Simulation summary

Calculations on Sr2PdAlO6 (strontium palladium aluminum oxide) in I4/m, tetragonal with HSE06 yield a calculated E_g of 0.0 eV.